DFT results

Formula  Symmetry  System  experimental value  Method  Remark  Surface energy [J/m2]
CsAlBr4(1 0 0) surface  #62  12.6-Å-thick slab  -  DFT-LDA  doubtful: it includes the strain energy of another functional's geometry  0.1
InAlN2  R3m  (11-20) surface, 9.9 Å film  -  PET-MAD-S 1.6 (machine-learned potential)  -  1.5
MnFe5(1 0 0) surface  #10  4.8-Å-thick slab  -  PET-OMat-S (machine-learned potential)  -  2.7
HfZrO4  I41/a  (110) surface, 3.6 Å film  -  vdW-DF-cx  doubtful: it includes the strain energy of another functional's geometry  1.3
AlTaO4(0 0 1) surface  #12  12.4-Å-thick slab  -  SevenNet-0 (machine-learned potential)  -  0.7
ordered Mg0.75Zn0.25O(1 1 0) surface  #123  8.5-Å-thick slab  -  PBE+D3(BJ)  doubtful: it includes the strain energy of another functional's geometry  1.3
In  P63/mmc  (0001) surface, 8.1 Å film  In (I4/mmm): mean surface energy 0.63 J/m² (generally measured just below melting point)  DFT (PBEsol)  -  0.4
HfFe6Ge6  P6/mmm  (10-11) surface, 11.3 Å film  -  DFT (PBEsol)  not the ground state  1.7
InTe(1 0 1) surface  #140  8.1-Å-thick slab  -  DFT-LDA  doubtful: it includes the strain energy of another functional's geometry  0.5
ordered SnSe0.5Te0.5(11-20) surface  #166  4.3-Å-thick slab  -  SevenNet-0 (machine-learned potential)  -  0.1
body-centered cubic Ra(1 1 0) surface  -  10.7-Å-thick slab  -  r2SCAN meta-GGA  -  0.3
TaMoC2(11-20) surface  #187  8.9-Å-thick slab  -  DFT (PBEsol)  -  3.3
WGeSi(1 0 0) surface  #12  8.3-Å-thick slab  -  DFT (PBE)  doubtful: it includes the strain energy of another functional's geometry  1.9
W3Ge2Si4(0 1 0) surface  #42  13.8-Å-thick slab  -  PET-OMat-S (machine-learned potential)  -  1.6
LaNi2Ge2  I4/mmm  (100) surface, 8.3 Å film  -  PET-OMat-S (machine-learned potential)  -  1.1
zinc-blende BeTe(1 1 0) surface  -  5.9-Å-thick slab  -  DFT (PBE)  doubtful: it includes the strain energy of another functional's geometry  0.4